DFT results

In the lab, BaFCl (phase not stated) shows a density of 4.51 g/cm³ (291 K, tetragonal). At the LDA level, cubic BaFCl in F-43m, #216 shows a density of 4.212 g/cm^3, a mean nearest-neighbour distance of 2.906 Å, a lattice parameter along the a axis of 6.712 Å and a Ba-site bond length averaged over the 8 nearest neighbours of 2.906 Å.
At the GGA-PBEsol level, CSiO4 in I41md shows a density of 3.031 g/cm^3, a mean nearest-neighbour distance of 1.416 Å, a lattice parameter along the a axis of 5.502 Å, a unit-cell parameter c of 7.536 Å and a C-site bond length averaged over the 6 nearest neighbours of 2.081 Å.
At the GGA-PBE level, monoclinic Pb3C2Ge in Pm, #6 shows a density of 8.449 g/cm^3, a mean nearest-neighbour distance of 2.398 Å, a lattice parameter along the a axis of 7.177 Å, a b-axis length of 3.958 Å, a unit-cell parameter c of 9.939 Å and a cell angle beta (conventional cell) of 90.15 degrees.
According to GGA-PBE, tetragonal IrTa2 in I4/mcm, #140 has a density of 17.41 g/cm^3, a mean nearest-neighbour distance of 2.697 Å, a lattice parameter along the a axis of 6.334 Å, a unit-cell parameter c of 5.268 Å and an Ir-site bond length averaged over the 10 nearest neighbours of 2.710 Å.